First-principles data

compound, symmetry, case, functional, remark, result
surface reaction SiCl2_ad → SiCl_ad + Cl_ad on Si-terminated Mo3Si(110) in the presence of 14.8 coadsorbed F per nm², -, 1.35 nm² cell, harmonic transition-state theory on r²SCAN+rVV10//rev-vdW-DF2, "the same calculation in rev-vdW-DF2 missed its lab check on clean surfaces' barriers; the surface itself rearranges; the layer rearranges into a higher form than its reference, and a lower one may exist; the layer has a lower arrangement that the search missed; the barrier may be too high, as the path starts above the reactants' lowest state; counts from the reactant's rearranged layer; the top may be too high, as its layer is in a higher form than the reactant's; may include a further rebuilding of the surface; only an estimate, as no saddle converged", "log10 of the backward rate constant in s⁻¹ (300 °C, per site at unit coverages) 4.0"
hafnium disilicide, Cmcm, "freestanding (110) thin film (t = 1.89 nm), 32 atomic layers, both faces Si-terminated and cut 0.38 Å above the next Si layer, 300 K, current along [001]", RPBE on rescaled r²SCAN geometries, not checked against measurements, ballistic conductance per width (Fermi level shifted by -0.2 eV) 6.17 G₀/nm; ballistic conductance per width (Fermi level shifted by -0.1 eV) 6.63 G₀/nm; ballistic conductance per width (Fermi level shifted by +0.1 eV) 6.05 G₀/nm; ballistic conductance per width (Fermi level shifted by +0.2 eV) 6.42 G₀/nm
gaseous Sc(OEt)3, -, name: triethoxoscandium, ωB97M-V//ωB97X-D3(BJ), not checked against measurements, vertical ionization energy 9.32 eV; adiabatic ionization energy 8.69 eV; vertical electron affinity 0.01 eV; adiabatic electron affinity 0.18 eV; anion vertical detachment energy 0.55 eV
"P42/nmc-phase ZrO2 whose cation sites are 12.5% Al and whose O sites are 3.12% vacant, the vacancies compensating the dopant", -, "clamped to the polar phase's (001) plane at 0% biaxial strain, in its own lowest orientation, one quasi-random Zr28Al4O62 cell", r²SCAN+rVV10, "the tetragonal cell is distorted, and is tetragonal only on average", effective coordination number of Al 4.2; mean bond length of Al 1.821 Å; effective coordination number of Zr 6.5; mean bond length of Zr 2.144 Å; effective coordination number of O 3.0; mean bond length of O 2.088 Å
Ta(110) (clean surface), -, "C atom (in C6H18N3Ti; bonded to 3 H and N; C-N 1.44 Å) of the adsorbed product of the step Ti(NMe2)4 → Ti(NMe2)3* + NMe2*, coverage 0.81 per nm²", r²SCAN ΔSCF on r²SCAN+rVV10 geometries, not checked against measurements; the product may have lower forms; the hole is probably overscreened in this small cell, "core-level C 1s binding-energy shift (relative to C bonded to 3 H and N in gaseous Ti(NMe2)4, a mean over 8 such atoms, after adding the adsorbate-free surface's work function) -0.31 eV; final-state (screening) part of the C 1s shift (relative to C bonded to 3 H and N in gaseous Ti(NMe2)4, a mean over 8 such atoms, after adding the adsorbate-free surface's work function) -1.81 eV"
perovskite-phase SrTiO3 with Ca occupying 1 of the Sr sites and Hf occupying 1 of the Ti sites in 8 formula units, -, "one quasi-random cell, stress-free, space group P1, pseudocubic axes a ≤ b ≤ c, single domain at 0 K and fixed strain", LDA, "the same calculation in r2SCAN+rVV10 missed its lab check; the perovskite cell's tilts and polarity may come from its cation order; a very soft mode makes the permittivity uncertain along one axis; functionals disagree over twofold along one direction; the cell is polar, so this may be a frozen ferroelectric's response; omits the quantum motion that keeps real SrTiO3 non-polar", lowest principal static permittivity 100; middle principal static permittivity 179; highest principal static permittivity 750
"silicon-doped Hf0.75Zr0.25O2 in the polar Pca2_1 phase, Si on 3.12% of cation sites", -, "stress-free, one quasi-random Hf23Zr8SiO64 cell", r²SCAN+rVV10, -, effective coordination number of O 3.3; mean bond length of O 2.109 Å
hydroxylated monoclinic HfO2(001) surface (7.6 bridging OH/nm²), -, "N atom (in C8H25N4Sn; bonded to 2 C and Sn; accepting an H bond from O) of reacted Sn(NMe2)4 (turned into C8H25N4Sn (with H from the slab, on Hf and O)), coverage 0.95 per nm²", PBEsol ΔSCF on r²SCAN+rVV10 geometries, not checked against measurements; other products may be lower, core-level N 1s binding-energy shift (relative to N bonded to 2 C and Sn in gaseous Sn(NMe2)4) -0.11 eV
amorphous phase of In-Ga-Zn-O with 2:1:2 cation stoichiometry, -, "O atom (bonded to 3 In and 1 Ga at 2.01 to 2.23 Å), defect-free, quenched sample 6", r2SCAN, such values missed their lab check; a learned potential made the glass, quadrupole coupling C_Q of ¹⁷O 1.86 MHz; field-gradient asymmetry η 0.73
alpha-quartz SiO2, P3221, "C on Si's site next to interstitial Na, in its lowest form at each charge", r2SCAN, not checked against measurements, transition level above valence band (+1/0) 4.70 eV; pressure coefficient of the transition level's height above the valence band (+1/0) 168 meV/GPa; pressure coefficient of the transition level's depth below the conduction band (+1/0) -75 meV/GPa
entrance-channel complex of the gas-phase NiHCl + BH3 → NiH2 + BH2Cl exchange reaction, -, triplet, ωB97X-D3(BJ), -, H-B Mayer bond order (additional bond between the two reactants) 0.68; total Hirshfeld charge on the first reactant's atoms 0.10 e; net spin population on the first reactant's atoms 1.78
Al(111) (clean), -, "band of the antisymmetric deformation of CH3 bonded to N (4 modes per cell) at the reacting site after the step SiMe3(NMe2) → SiMe3* + NMe2*, 1.1 nm² cell", PBEsol, such values missed their lab check in r2SCAN+rVV10; the product may have lower forms, harmonic wavenumber (intensity-weighted mean) 1413 cm-1